{"formula": "RuPdGa2", "sg": "Fm-3m", "xc": "r2SCAN meta-GGA", "distance between the nearest palladium and gallium atoms [Å]": 2.62, "distance between the nearest ruthenium and gallium atoms [Å]": 2.62}
{"formula": "Sc3AgN", "sg": "Pm-3m", "xc": "r2SCAN meta-GGA", "formation energy from the elements [eV atom⁻¹]": -1.00}
{"formula": "LaAg2MnCl8", "sg": "P-1", "xc": "HSE06 hybrid DFT", "theoretical bandgap energy [eV]": 1.51}
{"formula": "C10H6F3LiN6", "sg": "P-1", "xc": "HSE06 hybrid DFT", "theoretical bandgap energy [eV]": 4.57}
{"formula": "Co21Al2B6", "sg": "Fm-3m", "xc": "r2SCAN meta-GGA", "logarithmic derivative of the magnetic moment with respect to volume": 1.30, "bulk modulus [GPa]": 232}
{"formula": "Rb2MoCl6", "sg": "R-3m", "xc": "r²SCAN+U+rVV10", "effective hole mass parallel to the ab plane [m_0]": 5.1, "hole effective mass along [001] [m_0]": 4.5}
{"formula": "CuPtGaO4", "sg": "Imma", "xc": "r²SCAN shifted to the HSE06 gap", "long-wavelength refractive index": 2.78, "high-frequency dielectric constant ε∞": 7.74, "RI at 589 nm": 3.91, "birefringence Δn at long wavelengths": 0.160, "birefringence at a wavelength of 589 nm": 0.480, "E_onset (direct absorption, α = 1/μm) [eV]": 1.80}
{"formula": "Sr2NiGe", "sg": "R3m", "xc": "r²SCAN+rVV10", "intensity reflection coefficient at 450 nm [%]": 45, "intensity reflection coefficient at 550 nm [%]": 36, "intensity reflection coefficient at 633 nm [%]": 57, "intensity reflection coefficient at 650 nm [%]": 60}
{"formula": "Mg2Ni3Ir", "sg": "R-3m", "xc": "r2SCAN meta-GGA", "minimum Ni–Ni interatomic distance [Å]": 2.39, "distance between the nearest nickel and iridium atoms [Å]": 2.48, "distance between the nearest magnesium and iridium atoms [Å]": 2.81}
{"formula": "Ba2Au6ZnSn", "sg": "C2/m", "xc": "r2SCAN meta-GGA", "distance between the nearest gold and zinc atoms [Å]": 2.57, "distance between the nearest gold and tin atoms [Å]": 2.73, "distance between the nearest barium and gold atoms [Å]": 3.49}
{"formula": "Sc3Pd4Al4", "sg": "Immm", "xc": "r2SCAN meta-GGA", "intensity reflection coefficient at 450 nm [%]": 50, "intensity reflection coefficient at 550 nm [%]": 59, "intensity reflection coefficient at 633 nm [%]": 63, "intensity reflection coefficient at 650 nm [%]": 62}
{"formula": "CoNi6Zn", "sg": "P4/mmm", "xc": "r2SCAN meta-GGA", "mean atomic volume [Å3/atom]": 10.8}
{"formula": "Al2Sn2S5", "sg": "Pna21", "xc": "r2SCAN meta-GGA", "electron effective mass along the b axis [m_0]": 0.47, "effective electron mass in the c direction [m_0]": 0.54, "electron effective mass along a [m_0]": 4.2}
{"formula": "GdCuSnSe2S", "sg": "Cmcm", "xc": "r2SCAN meta-GGA", "formation energy from the elements [eV atom⁻¹]": -1.09}
{"formula": "Cu3ZnMn4O12", "sg": "Im-3", "xc": "r²SCAN+U", "formation energy from the elements [eV atom⁻¹]": -1.45}
{"formula": "Ti2VGa", "sg": "Ama2", "xc": "r2SCAN meta-GGA", "elastic constant C44 [GPa]": 77.4, "elastic constant C55 [GPa]": 58.6, "elastic constant C66 [GPa]": 66.9}
{"formula": "Hg2SiF5", "sg": "Cm", "xc": "r²SCAN+rVV10", "Hg 5d partial density of states at the Fermi level per eV per Hg atom": 0.007, "Si 3p partial density of states at the Fermi level per eV per Si atom": 0.003, "F 2p partial density of states at the Fermi level per eV per F atom": 0.004}
{"formula": "ordered FrBr0.75Cl0.25", "sg": "Pm-3m", "xc": "r²SCAN+rVV10", "distance between the nearest francium and bromine atoms [Å]": 3.65, "distance between the nearest francium and chlorine atoms [Å]": 3.65}
{"formula": "Co(C2H8N2)(C2O4)", "sg": "P-1", "xc": "r²SCAN+rVV10", "elastic constant C11 [GPa]": 43.4, "elastic constant C12 [GPa]": 30.6, "elastic constant C13 [GPa]": 37.0, "elastic constant C22 [GPa]": 128, "elastic constant C23 [GPa]": 26.3, "elastic constant C33 [GPa]": 49.2}
{"formula": "Na3V3O8", "sg": "C2/m", "xc": "r²SCAN+U shifted to the HSE06 gap", "E_onset (direct absorption, α = 1/μm) [eV]": 3.59, "theoretical optical absorption onset relative to Eg [eV]": 0.63, "E_onset (direct absorption, α = 10/μm) [eV]": 3.67, "direct optical absorption coefficient α at λ = 589 nm [per μm]": 0.00, "ideal PCE at 0.5 μm absorber thickness (direct transitions only) [%]": 1.4}
{"formula": "Ca3Y2UN6", "sg": "C2/m", "xc": "r2SCAN meta-GGA", "mean atomic volume [Å3/atom]": 14.8}
{"formula": "Rb3Ce3ThSe8", "sg": "R-3m", "xc": "r²SCAN+rVV10", "convex hull distance ΔE_hull [meV/atom]": 22, "cohesive energy of the solid [eV atom⁻¹]": 4.90, "calculated density [g/cm³]": 4.88, "formation energy with SOC [eV atom⁻¹]": -2.000}
{"formula": "La2PtZnIn", "sg": "P21/m", "xc": "r2SCAN meta-GGA", "elastic constant C46 [GPa]": -0.7}
{"formula": "KLuPo2", "sg": "P63/mmc", "xc": "r²SCAN+rVV10", "mean atomic volume [Å3/atom]": 36.3}